Calculated properties

Compound; Space group; Theory; Bulk elastic modulus [GPa]
LiSc4Ru2; R-3m; HISS; 96
Mg3STe2; Imm2; vdW-DF2; 37
RhPt5Cu4; P4/mmm; r2SCAN; 225
Li8ZrSnO8; Amm2; MACE-MPA-0 (machine-learned potential); 77
BaPb3O4; P-62c; r2SCAN; 33
Sc2Se2Te; Immm; PET-OMat-S (machine-learned potential); 44
PdPtAu7; P-31m; PET-OMat-S (machine-learned potential); 150
BeAg2GeSe4; Aem2; MACE-MPA-0 (machine-learned potential); 46